Calculated properties

Formula, System, Method, Remark, Reaction energy including product desorption [eV], Energy change of reaction up to the adsorbed products [eV], Desorption energy of the gaseous product [eV]
α-cristobalite SiO2(101) terminated by 4.9 non-geminal single silanol groups per nm², "reaction O-Hf(OMe)3* → O-HfH(OMe)2* + H2C=O (β-hydride elimination; following O-H* + Hf(OMe)4 → O-Hf(OMe)3* + MeOH; the grafted Hf is bonded to one O and one OH of the surface), surface supercell of 1.63 nm²", r2SCAN+rVV10, not checked against measurements, 3.12, 2.35, 0.76